1. fluorinated m-HfO2(001) with 7.6 bridging F/nm², O atom (bonded to H and C; donating an H bond to O) of intact adsorbed HCOOH, coverage 0.95 per nm²: r²SCAN ΔSCF on r²SCAN+rVV10 geometries (remark: its lab check passed, but had no case like this; one of several forms of this termination; the surface is metastable, as it has a lower form) EB(O 1s) (adsorbate-free surface E_vac = 0, calibrated to one experimental line) 539.33 eV, ΔBE(O 1s) vs. the substrate peak 2.89 eV, initial-state O 1s chemical shift referenced to the substrate signal 1.26 eV, final-state relaxation term in BE(O 1s) − BE(substrate O 1s) 1.63 eV
2. pristine GaN(10-10), O atom (bonded to H and C; donating an H bond to N) of intact adsorbed HCOOH, coverage 1.01 per nm²: r²SCAN ΔSCF on r²SCAN+rVV10 geometries (remark: its lab check passed, but had no case like this; at best metastable, as a reacted form is lower) EB(O 1s) (adsorbate-free surface E_vac = 0, calibrated to one experimental line) 536.87 eV
3. bare (010) face of beta-Ga2O3, surface O atom (bonded to H and 2 Ga; level with the adsorbate-free surface's top heavy atom) beside reacted H2 (split into H (on Ga) and H (on O)), coverage 0.73 per nm²: r²SCAN ΔSCF on r²SCAN+rVV10 geometries (remark: its lab check passed, but had no case like this; the surface is metastable, as it has a lower form; other products may be lower) EB(O 1s) (adsorbate-free surface E_vac = 0, calibrated to one experimental line) 538.33 eV, ΔBE(O 1s) vs. the substrate peak 1.99 eV, initial-state O 1s chemical shift referenced to the substrate signal 1.26 eV, final-state relaxation term in BE(O 1s) − BE(substrate O 1s) 0.73 eV
4. α-cristobalite SiO2(101) with 2.4 OSiMe3 and 2.4 OH per nm², O atom (in a molecule with no bond to the surface; bonded to C and Si; one of 4 alike) of intact adsorbed Si(OEt)4, coverage 0.61 per nm²: PBEsol ΔSCF on r²SCAN+rVV10 geometries (remark: its lab check passed, but had no case like this; one of several forms of this termination) EB(O 1s) (adsorbate-free surface E_vac = 0, calibrated to one experimental line) 537.30 eV, ΔBE(O 1s) vs. the substrate peak 0.08 eV
5. pristine TiN(100), O atom (bonded to W, and to Ti of the surface) of intact adsorbed WOCl4, coverage 0.86 per nm²: r²SCAN ΔSCF on r²SCAN+rVV10 geometries (remark: its lab check passed, but had no case like this) BE(O 1s) relative to the Fermi edge with single-line experimental calibration 530.18 eV
6. amorphous Al2O3 surface with OH at an areal density of 7.2 nm⁻², surface O atom (bonded to 2 Al; accepting an H bond from N; 2.3 Å below the adsorbate-free surface's top heavy atom) beside reacted Zr(NEtMe)4 (turned into C12H33N4Zr (with H from the slab, on O)), coverage 0.45 per nm²: r²SCAN ΔSCF on r²SCAN+rVV10 geometries (remark: its lab check passed, but had no case like this; one small patch, and a learned potential made the glass; the surface is metastable, as it has a lower form; other products may be lower) EB(O 1s) (adsorbate-free surface E_vac = 0, calibrated to one experimental line) 535.29 eV, ΔBE(O 1s) vs. the substrate peak -0.74 eV, initial-state O 1s chemical shift referenced to the substrate signal -0.53 eV, final-state relaxation term in BE(O 1s) − BE(substrate O 1s) -0.21 eV
7. hydroxylated wurtzite ZnO(0001) (5.6 bridging OH/nm²), surface O atom (bonded to Mo of the adsorbate; 0.6 Å above the adsorbate-free surface's top heavy atom) beside intact adsorbed MoF6, coverage 0.92 per nm²: HSE06 ΔSCF on r²SCAN+rVV10 geometries (remark: its lab check passed, but had no case like this; the slab has an unscreened polarization field; partly dissociated, with a bond stretched by over 18%; the slab's own field lowers the top's lines by roughly 0.2 eV against the substrate's; a bond of the surface opens; less sure, as electrons probably drifted into a level that the hole pulls down) EB(O 1s) (adsorbate-free surface E_vac = 0, calibrated to one experimental line) 534.55 eV, ΔBE(O 1s) vs. the substrate peak 1.44 eV
8. bare (0001) face of beta-Si3N4, O atom (in C5MoO5; bonded to C; one of 3 alike) of reacted Mo(CO)6 (split into C5MoO5 (on N and Si) and CO (on N and Si)), coverage 0.67 per nm²: PBEsol ΔSCF on r²SCAN+rVV10 geometries (remark: its lab check passed, but had no case like this; the surface is metastable, as it has a lower form; other products may be lower) EB(O 1s) (adsorbate-free surface E_vac = 0, calibrated to one experimental line) 538.28 eV